First-principles data

Compound, Space group, System, Functional, Remark, Result
W2CoIr3, R-3m, -, GGA-PBEsol, not the ground state, formation energy per atom 0.1 eV per atom
Al₇PAs₆, "Cm, no. 8", "germanium at the aluminum position (Ge_Al) (site 1 of 4), 1-in-14 replacement", MACE-MPA-0+D3(BJ) (machine-learned potential), -, substitutional energy 1.2 eV
ScYSi₂O₇, "C2, no. 5", -, GGA-PBEsol, -, mixing enthalpy with respect to C2/m Sc₂Si₂O₇ and C2/m Y₂Si₂O₇ -0.378 meV per atom
SnGeSi₄O₁₂, "C2, no. 5", -, rigid-ion Morse (force field), -, B_0 26 GPa
ordered Sn₀.₆₂₅Si₀.₃₇₅, "P4̄3m, no. 215", -, PET-OMAD-S (machine-learned potential), -, "G_H 23.91 GPa; VRH Young's modulus 62.10 GPa; largest normal-mode wavenumber at the simulation cell's Brillouin-zone center 323.3 cm^-1; mixing enthalpy (reference states: Si and Sn, both in space group Fd3̄m) 128.0 meV per atom"
Sr₃As₄, "Fdd2, no. 43", "(010)-oriented surface, thickness t = 4.4 Å", PBE+D3(BJ), -, electron affinity 2.3 eV
ZrSi2-type HfSi₂, -, "(100)-oriented surface, thickness t = 3.7 Å", GGA-PBEsol, -, surface energy per unit area 2.2 J m-2
α-GeTe, -, "(112̄0)-oriented surface, thickness t = 8.3 Å", GGA-PBE, doubtful: it includes the strain energy of another functional's geometry, surface energy per unit area 0.2 J m-2